HSE06-D3(BJ)//r²SCAN+rVV10 run on methylated amorphous SiO2 (a model of SiOCH), with 2.8 Si-CH3 and 1.4 OH per nm², reaction O-H* + Ru(tmm)(CO)3 → O-Ru(CO)3(tmm·H)* (Ru(tmm)(CO)3 = tricarbonyl(trimethylenemethane)ruthenium) at a full inhibitor layer of butyltrihydroxysilane (bound by Si(nBu)(OH)3 → SiC4H11O3* + H*; 2.8 per nm²), less one molecule per cell,, 1.45 nm² cell (remark: not checked against measurements; a surface atom is drawn up, over an unknown barrier; one patch of a glass that a learned potential made; the slab may have a lower form) finished: ΔE_rxn (separated reactants → adsorbed products) = -0.16 eV
optB88-vdW//rev-vdW-DF2 run on reaction Mo(acac)* + O* → Mo* + CH3C(O)2CHC(CH3)O* on Mo(110), acac: acetylacetonate (remark: the same calculation in rev-vdW-DF2 missed its lab check; only an estimate, as no saddle converged) finished: activation energy relative to the separately adsorbed reactants = 1.28 eV
r²SCAN + T-matrix and Boltzmann transport run on wurtzite AlN [No. 186], substitutional As on the Al site, charge -2, As relaxed off the site, no free-carrier scattering, 1e20 defects/cm³, 300 K, relaxation-time approximation (remark: this method missed its lab check on dopants that give free carriers; the defect's scattering is probably a little low) finished: phonon frequency at 50% thermal conductivity accumulation = 3.7 THz, phonon MFP Λ at κ_cum/κ_L = 50% = 62 nm
r²SCAN run on vacant O site with NH introduced, near the interface of amorphous HfO2 on amorphous InGa3Zn2O8, 0.2 Å into the amorphous HfO2 from interface 1 (remark: one site in one model; includes a wider rearrangement of the stack; a lower structure may be missing; the passivant doesn't stay bonded at the defect; not checked against measurements) finished: binding energy (positive if bound) relative to a free NH radical, charge +2 before and after = 2.20 eV, energy cost of removing the bound NH as a free radical when ε_F lies at the valence band maximum (VBM) of amorphous InGa3Zn2O8 = 5.91 eV, BE vs. free NH radical (mid-gap E_F in a-InGa3Zn2O8, positive = bound) = 4.20 eV, NH binding energy in the n-type limit (ε_F at the CBM of amorphous InGa3Zn2O8, isolated-radical reference, positive means bound) = 2.49 eV
CCSD(T)//ωB97X-D3(BJ) run on gaseous SiF3(NH2), name: aminotrifluorosilane (remark: not checked against measurements; the ion is at best metastable) finished: vertical detachment energy of the anion = 1.68 eV
HSE06 run on near-interfacial V_Si center in a Si3N4-on-Si(001) stack, 3.8 Å into the Si from interface 1 (remark: one site in one model; the defect moves or rebonds away from this site; includes a wider rearrangement of the stack; the carrier is trapped on other atoms nearby; this method missed its lab check) finished: trap energy E_T − E_V for the 0/-1 transition, referenced to the Si valence band = 0.65 eV, trap energy E_T − E_V for the -1/-2 transition, referenced to the Si valence band = 0.97 eV
RPBE//r²SCAN+rVV10 run on β-Si3N4(0001) with 6.0 NH2 and 6.0 NH per nm², reaction N-Si(SiCl3)Cl2* + NH3 → N-Si(SiCl3)Cl(NH2)* + HCl (co-reactant's ligand exchange; following N-H* + Si2Cl6 → N-Si(SiCl3)Cl2* + HCl; the grafted Si is bonded to one NH of the surface; SiCl3 = trichlorosilyl), 1.50 nm² cell (remark: r2SCAN+rVV10 missed its lab check on barriers; the saddle may be that of another motion) finished: transition-state energy relative to the adsorbed state = 0.42 eV, E_TS relative to separated reactants = 0.54 eV, reverse barrier relative to an intermediate state = 0.10 eV, overall barrier height, largest energy difference between any state and a later, higher one, counting desorption = 0.62 eV
LAK on r²SCAN geometries run on amorphous In-Zn-O with In:Zn = 1:2, Zn atom (bonded to 4 O at 1.91 to 2.05 Å), defect-free, quenched sample 2 (remark: such values missed their lab check; a learned potential made the glass) finished: zinc-67 quadrupolar coupling C_Q = 40.6 MHz
rev-vdW-DF2 run on surface reaction Co(CO)(NO)_ads → Co(NO)_ads + CO_ads at the Co/Si-terminated (110) surface of CoSi2 (remark: this method puts whole depositions too far uphill) finished: ΔE_rxn (species adsorbed separately) = -0.64 eV
rev-vdW-DF2 run on H absorbed interstitially just under the (110) surface of Cu, 1.8 H atoms/nm², most stable site up to 2.15 Å deep finished: frequency ν of the softest of the three localized H modes with the host held fixed = 660 1/cm, second lowest of the three H normal-mode frequencies in a rigid host = 675 1/cm, vibrational wavenumber of H in the frozen host (highest of its three modes) = 727 1/cm
LC-ωPBE-D3(BJ)/SMD//B3LYP-D4 run on the aqueous reaction HF + Si(OH)3(OAl(OH)2(H2O)) → SiF(OH)3 + Al(OH)3(H2O), undissociated molecules at 1 mol/L in pure water, no explicit solvent (remark: checked against only a few measurements; the continuum hydrates HF too weakly) finished: G(products) − G(reactants) at 25 °C = -15.2 kJ/mol
PW6B95-D3(BJ)//ωB97X-D3(BJ) run on gas-phase ligand exchange Cu(Me-amd) + Zn(C2H5)2 → Cu(C2H5) + Zn(Me-amd)(C2H5), Me-amd: N,N'-dimethylacetamidinate (remark: not checked against measurements) finished: Δ_rH(298 K) = -35.3 kJ/mol
HSE06 on r²SCAN geometries run on amorphous In-Ga-O with In:Ga = 2:1, In atom (bonded to 7 O at 2.17 to 2.42 Å), defect-free, quenched sample 2 (remark: such values missed their lab check, which had only other elements; a learned potential made the glass) finished: ¹¹⁵In quadrupolar coupling constant C_Q = -194 MHz
r²SCAN ΔSCF run on amorphous In-Ga-Zn oxide (In:Ga:Zn = 2:1:2), In atom (with a share of the trapped electrons; neighbours O at 2.10, 2.14, 2.16 and 2.47 Å; nearest metal Ga at 2.65 Å; 2.58 Å from the defect) at interstitial H (charge -1; as a hydroxyl; nearest metals Zn at 2.3 Å, In at 2.5 Å, Zn at 2.5 Å, In at 2.6 Å and Ga at 2.7 Å) (remark: not checked against measurements; a learned potential made the glass; it may ionize in a larger cell; metals trap two of the electrons, and in HSE06 such forms are almost never as stable as charge +1; includes a lasting rearrangement of the glass; without the cell's charged background, about 0.2 eV higher per unit of positive charge) finished: ΔBE(In 3d) relative to the In mean in the defect-free film = -0.89 eV
LAK on r²SCAN geometries run on low-density a-InGaZnO4 (ρ = 5.53 g/cm³), Zn atom (bonded to 3 O; to 4 O without the defect; 1.82 Å from the defect) at an O vacancy (charge 0; the missing O was bonded to 2 Ga and 2 Zn; nearest metals Ga at 1.2 Å, Zn at 1.8 Å, Zn at 1.9 Å, Ga at 2.6 Å and Ga at 2.9 Å) (remark: such values missed their lab check; a learned potential made the glass) finished: zinc-67 quadrupolar coupling C_Q = 15.4 MHz
PBEsol run on a 2-atom Zn cluster on Ru(0001), unreacted with the surface (remark: the same calculation in r2SCAN+rVV10 missed its lab check) finished: energy of the heaped or upright form less the flat-lying form = 1.36 eV